Calculated properties

crystal & case & method & remark & harmonic O-H stretching frequency [cm⁻¹] & oxygen–hydrogen bond length [Å] & H Bader charge [e] \\
\hline
interstitial H in amorphous In-Ga-Zn oxide (In:Ga:Zn = 1:4:1) & charge -1, as a hydroxyl whose O is bonded to Ga at 1.89 Å, Ga at 1.90 Å, with the next O 1.67 Å from H & r²SCAN & a learned potential made the glass; this method's wavenumbers just missed their lab check & 2998 & 1.002 & 0.62 \\
interstitial H in amorphous In-Ga oxide (In:Ga = 1:1) & charge -1, as a hydroxyl whose O is bonded to Ga at 1.90 Å, Ga at 2.02 Å, with the next O 2.19 Å from H & r²SCAN & a learned potential made the glass; this method's wavenumbers just missed their lab check & 3599 & 0.975 & 0.62 \\
H interstitial in amorphous In-Ga-Zn-O (In:Ga:Zn = 5:1:6) & charge -1 (hydroxyl), O–Zn bond lengths 2.02 and 2.04 Å, O–In 2.42 Å, H to next O 1.87 Å & r²SCAN & a learned potential made the glass; this method's wavenumbers just missed their lab check & 3409 & 0.981 & 0.59 \\
H interstitial in amorphous In-Ga-Zn-O (In:Ga:Zn = 10:1:1) & q = -1, H attached to an O that binds In at 2.15 Å, 2.17 Å and 2.35 Å, with the second-nearest O 2.76 Å from H & r²SCAN & a learned potential made the glass; this method's wavenumbers just missed their lab check & 3206 & 0.986 & 0.49 \\
interstitial hydrogen in amorphous indium zinc oxide (In:Zn = 2:1) & q = -1, O–H configuration, O bonds to Zn/In/Zn of 2.08/2.24/2.26 Å, second-shortest H–O distance 1.87 Å & r²SCAN & a learned potential made the glass; this method's wavenumbers just missed their lab check & 3420 & 0.980 & 0.58 \\
H interstitial in amorphous In-Ga-Zn-O (In:Ga:Zn = 3:1:1) & charge state -1, hydroxyl group, bonds O–Ga 1.93 Å, O–In 2.27 Å, O–Zn 2.28 Å, nearest H···O contact 1.55 Å & r²SCAN & a learned potential made the glass; this method's wavenumbers just missed their lab check & 2887 & 1.004 & 0.62 \\
interstitial H in amorphous In-Ga-Zn oxide (In:Ga:Zn = 1:1:4) & charge +1, as a hydroxyl whose O is bonded to Zn at 1.86 Å, Zn at 1.94 Å, with the next O 1.62 Å from H & r²SCAN & a learned potential made the glass; this method's wavenumbers just missed their lab check & 3092 & 0.995 & 0.63 \\
H interstitial in amorphous In-Sn-Zn-O (In:Sn:Zn = 3:1:2) & charge -1, H bonded to an O whose neighbours are Zn at 2.04 Å, In at 2.17 Å, In at 2.27 Å, next O at 1.56 Å from the H & r²SCAN & a learned potential made the glass; this method's wavenumbers just missed their lab check & 2712 & 1.016 & 0.61 \\
interstitial hydrogen in amorphous gallium zinc oxide (Ga:Zn = 1:5) & charge +1, H bonded to an O whose neighbours are Ga at 1.90 Å, Zn at 2.19 Å, Zn at 2.41 Å, next O at 1.76 Å from the H & r²SCAN & a learned potential made the glass; this method's wavenumbers just missed their lab check & 3226 & 0.991 & 0.62 \\
interstitial hydrogen in amorphous indium zinc oxide (In:Zn = 1:3) & charge -1 (hydroxyl), O–Zn bond lengths 2.07 and 2.17 Å, O–In 2.21 Å, H to next O 1.98 Å & r²SCAN & a learned potential made the glass; this method's wavenumbers just missed their lab check & 3393 & 0.982 & 0.57 \\
H interstitial in amorphous In-Ga-Zn-O (In:Ga:Zn = 3:2:1) & charge state +1, hydroxyl group, bonds O–Ga 1.97 Å, O–Zn 2.13 Å, O–In 2.28 Å, nearest H···O contact 1.62 Å & r²SCAN & a learned potential made the glass; this method's wavenumbers just missed their lab check & 2942 & 1.003 & 0.62 \\
H interstitial in amorphous In-Ga-Zn-O (In:Ga:Zn = 2:1:3) & q = +1, H attached to an O that binds Zn at 2.02 Å, 2.07 Å and 2.22 Å, with the second-nearest O 2.06 Å from H & r²SCAN & a learned potential made the glass; this method's wavenumbers just missed their lab check & 3624 & 0.972 & 0.58 \\
interstitial hydrogen in amorphous gallium zinc oxide (Ga:Zn = 1:2) & q = -1, H attached to an O that binds Zn at 2.06 Å, 2.08 Å and 2.08 Å, with the second-nearest O 2.71 Å from H & r²SCAN & a learned potential made the glass; this method's wavenumbers just missed their lab check & 3644 & 0.968 & 0.54 \\
interstitial H in amorphous In-Ga oxide (In:Ga = 2:1) & charge -1, as a hydroxyl whose O is bonded to In at 2.09 Å, In at 2.32 Å, In at 2.39 Å, with the next O 2.37 Å from H & r²SCAN & a learned potential made the glass; this method's wavenumbers just missed their lab check & 3183 & 0.986 & 0.46 \\
H interstitial in amorphous InGaZnO$_{4}$ & q = +1, hydroxyl with O–Zn = 2.00 Å and O–In = 2.17 Å, next O at 2.23 Å from H & r²SCAN & a learned potential made the glass; this method's wavenumbers just missed their lab check & 3659 & 0.970 & 0.59 \\
H interstitial in amorphous In-Ga-Zn-O (In:Ga:Zn = 1:2:1) & charge state -1, hydroxyl group, bonds O–Ga 2.05 Å, O–Zn 2.07 Å, O–In 2.28 Å, nearest H···O contact 2.34 Å & r²SCAN & a learned potential made the glass; this method's wavenumbers just missed their lab check & 3684 & 0.970 & 0.57 \\
H interstitial in amorphous In-Ga-Zn-O (In:Ga:Zn = 4:1:1) & q = +1, H attached to an O that binds In at 2.16 Å, 2.22 Å and 2.23 Å, with the second-nearest O 1.75 Å from H & r²SCAN & a learned potential made the glass; this method's wavenumbers just missed their lab check & 3056 & 1.000 & 0.63 \\
H interstitial in amorphous In-Ga-Zn-O (In:Ga:Zn = 3:1:2) & charge -1, H bonded to an O whose neighbours are Zn at 2.08 Å, In at 2.24 Å, In at 2.24 Å, next O at 2.22 Å from the H & r²SCAN & a learned potential made the glass; this method's wavenumbers just missed their lab check & 3631 & 0.971 & 0.56 \\
H interstitial in amorphous In-Ga-Zn-O (In:Ga:Zn = 1:3:2) & charge +1, H bonded to an O whose neighbours are Ga at 1.88 Å, Zn at 1.97 Å, Zn at 2.39 Å, next O at 2.07 Å from the H & r²SCAN & a learned potential made the glass; this method's wavenumbers just missed their lab check & 3465 & 0.981 & 0.62 \\
interstitial H in amorphous Ga-Zn oxide (Ga:Zn = 2:1) & charge -1, as a hydroxyl whose O is bonded to Ga at 1.94 Å, Zn at 2.10 Å, Zn at 2.12 Å, with the next O 2.19 Å from H & r²SCAN & a learned potential made the glass; this method's wavenumbers just missed their lab check & 3647 & 0.971 & 0.59 \\
H interstitial in amorphous In-Ga-Zn-O (In:Ga:Zn = 2:2:1) & +1 charge state, OH with O bonded to Ga×2 (1.86/1.92 Å), d(H···O) = 1.67 Å to the next O & r²SCAN & a learned potential made the glass; this method's wavenumbers just missed their lab check & 3070 & 0.996 & 0.62 \\
interstitial hydrogen in amorphous indium zinc oxide (In:Zn = 1:1) & -1 charge state, OH with O bonded to Zn×2 (2.05/2.05 Å), d(H···O) = 1.84 Å to the next O & r²SCAN & a learned potential made the glass; this method's wavenumbers just missed their lab check & 3499 & 0.974 & 0.57 \\
H interstitial in amorphous In$_{2}$O$_{3}$ & q = +1, H attached to an O that binds In at 2.28 Å, 2.32 Å and 2.33 Å, with the second-nearest O 2.0 Å from H & r²SCAN & a learned potential made the glass; this method's wavenumbers just missed their lab check & 3438 & 0.982 & 0.61 \\
interstitial hydrogen in amorphous indium zinc oxide (In:Zn = 5:1) & charge +1, H bonded to an O whose neighbours are Zn at 2.02 Å, In at 2.18 Å, In at 2.37 Å, next O at 1.79 Å from the H & r²SCAN & a learned potential made the glass; this method's wavenumbers just missed their lab check & 3191 & 0.992 & 0.61 \\
interstitial hydrogen in amorphous gallium zinc oxide (Ga:Zn = 5:1) & +1 charge state, OH with O bonded to Ga×2 (1.86/1.90 Å), d(H···O) = 1.78 Å to the next O & r²SCAN & a learned potential made the glass; this method's wavenumbers just missed their lab check & 3368 & 0.983 & 0.64 \\
interstitial H in amorphous In-Zn oxide (In:Zn = 1:5) & charge +1, as a hydroxyl whose O is bonded to Zn at 2.04 Å, Zn at 2.06 Å, In at 2.48 Å, with the next O 1.72 Å from H & r²SCAN & a learned potential made the glass; this method's wavenumbers just missed their lab check & 3220 & 0.989 & 0.59 \\
H interstitial in amorphous In-Ga-Zn-O (In:Ga:Zn = 1:1:2) & charge -1 (hydroxyl), O–Zn bond lengths 1.89 and 1.94 Å, O–In 2.29 Å, H to next O 1.56 Å & r²SCAN & a learned potential made the glass; this method's wavenumbers just missed their lab check & 2924 & 1.002 & 0.64 \\
H interstitial in amorphous In-Ga-Zn-O (In:Ga:Zn = 2:1:1) & q = +1, O–H configuration, O bonds to Zn/In/Zn of 2.08/2.17/2.21 Å, second-shortest H–O distance 2.41 Å & r²SCAN & a learned potential made the glass; this method's wavenumbers just missed their lab check & 3641 & 0.972 & 0.58 \\
H interstitial in amorphous In-Ga-Zn-O (In:Ga:Zn = 4:2:3) & -1 charge state, OH with O bonded to In×2 (2.15/2.26 Å), d(H···O) = 2.19 Å to the next O & r²SCAN & a learned potential made the glass; this method's wavenumbers just missed their lab check & 3614 & 0.973 & 0.59 \\
interstitial H in amorphous In-Ga oxide (In:Ga = 1:5) & charge -1, as a hydroxyl whose O is bonded to Ga at 1.91 Å, Ga at 2.13 Å, Ga at 2.18 Å, with the next O 1.75 Å from H & r²SCAN & a learned potential made the glass; this method's wavenumbers just missed their lab check & 3457 & 0.978 & 0.60 \\
interstitial H in amorphous In-Ga oxide (In:Ga = 3:1) & charge +1, as a hydroxyl whose O is bonded to In at 2.25 Å, In at 2.25 Å, In at 2.63 Å, with the next O 2.11 Å from H & r²SCAN & a learned potential made the glass; this method's wavenumbers just missed their lab check & 3607 & 0.972 & 0.57 \\
interstitial hydrogen in amorphous indium tungsten oxide (In:W = 14:1) & q = +1, H attached to an O that binds In at 2.24 Å, 2.27 Å and 2.28 Å, with the second-nearest O 1.76 Å from H & r²SCAN & a learned potential made the glass; this method's wavenumbers just missed their lab check & 3177 & 0.994 & 0.63 \\